Calculated properties

Q: What does r²SCAN+D3(BJ) give for InGa$_2$B$_2$As$_5$ (R3m)?
A: The V/N is 19.9 A^3/atom.

Q: What does r²SCAN give for ordered Ge$_{0.75}$Sn$_{0.25}$S$_{0.5}$Se$_{0.5}$ (Cmmm)?
A: The calculated E$_g$ is 0.00 eV.

Q: What does r²SCAN give for CsNa$_2$LaI$_6$ (R3) (remark: doubtful)?
A: The orientationally averaged effective hole mass (harmonic average) is 1.860 m_0.

Task: estimate the HSE06 result for Li$_2$CdSiTe$_4$ (I-42m) (remark: doubtful).
Answer: effective mass of electrons 0.18 m_0

Q: What does r²SCAN give for Mg3HgS4 (P-43m) (+3% biaxial strain in the (110) plane)?
A: The ρ$_{calc}$ is 3.441 g/cm^3, the mean nearest-neighbour distance is 2.484 angstrom, the smallest first-neighbour distance of sulfur is 2.467 angstrom, the d$_{max}$ from S to its first coordination shell is 2.595 angstrom and the strain along the (110) plane normal is -2.543 %.

Task: estimate the r²SCAN result for In$_2$Al$_2$NP$_3$ (C2).
Answer: heat of formation -0.55 eV atom⁻¹

Q: What does r²SCAN-L give for Ti$_4$TaWAl$_6$ (C2/m)?
A: The DOS within ~0.4 eV of E$_F$ is 0.659 states/eV per atom.

Task: estimate the MACE-MPA-0+D3(BJ) (machine-learned potential) result for Ga$_3$BP$_4$ (P-4m2) ((001) biaxial strain, ε = +2.25%).
Answer: strain energy E$_s$ 6.195 meV/atom and average of the two in-plane principal stresses (tension taken as positive) 2.464 GPa

Task: estimate the mBJ result for MgIn2SeSTe2 (P1) (remark: doubtful).
Answer: orientationally averaged effective hole mass (harmonic average) 0.430 m_0

Q: What does r²SCAN give for BAl$_6$Sb$_6$As (R3m)?
A: The heat of formation is -0.14 eV atom⁻¹.

Q: What does LDA give for KInC$_2$O$_6$ (R-3) ((0001) biaxial strain, ε = +0.8%)?
A: The V/N is 12.6 A^3/atom.

Task: estimate the LDA result for Cd2HgMgTe4 (Pmm2).
Answer: calculated E$_g$ (direct) 0.640 eV

Q: What does PBEsol give for Li$_3$CuAg$_2$At$_6$ (P31m)?
A: The V/N is 34.4 A^3/atom.

Task: estimate the PBEsol result for BeCdSn$_2$Bi$_4$ (I-4).
Answer: V/N 33.7 A^3/atom

Q: What does HISS give for Sc$_6$Bi$_2$SbS$_3$ (C2/m)?
A: The calculated E$_g$ is 0.00 eV.

Q: What does MACE-MPA-0 (machine-learned potential) give for MoMnFeAl (P4mm) ((100) biaxial strain, ε = +1.2%)?
A: The V/N is 12.9 A^3/atom.

Q: What does PBEsol give for AgCuTl$_2$S$_4$ (I-4) (remark: without LO-TO splitting)?
A: The highest optical phonon frequency at Γ is 286 cm⁻¹.

Task: estimate the r²SCAN result for Ta4Si2CN (P-3m1).
Answer: ρ(300 K) 35.1 μΩ cm

Task: estimate the r²SCAN result for AgHg$_2$InS$_4$ (I-42m).
Answer: heat of formation -0.41 eV atom⁻¹

Task: estimate the SCAN result for AgZnIn (F-43m).
Answer: DOS within ~0.2 eV of E$_F$ 0.328 states/eV per atom and avg. Fermi velocity v$_F$ 13.23 10⁵ m/s

Task: estimate the r²SCAN result for Mg6GeO8 (Fm-3m) (-3% biaxial strain in the (001) plane).
Answer: lowest zone-center optical phonon frequency (negative if imaginary) 212.1 cm⁻¹, direction-averaged lattice contribution to the thermal conductivity at room temperature 19.26 W/(m K), lattice thermal conductivity perpendicular to the c axis at room temperature 20.91 W/(m K), lattice contribution to the c-axis thermal conductivity at room temperature 15.97 W/(m K) and κ$_l$,avg (300 K, no isotope scattering) 19.94 W/(m K)

Q: What does PBEsol give for Ba4Li3AgSb4 (Imm2)?
A: The v$_t$ (polycrystal) is 2.222 km/s and the Debye temperature derived from elastic moduli is 233.8 K.

Task: estimate the PBEsol result for CaPdAl (P4/nmm).
Answer: V/N 20.9 A^3/atom

Task: estimate the optB88-vdW result for CoCu5 (P4/mmm) (+1.5% uniaxial strain along [001]).
Answer: DOS within ~0.2 eV of E$_F$ 0.571 states/eV per atom, spin polarization near the Fermi level -47.31 % and maximum site-projected spin moment 1.588 μB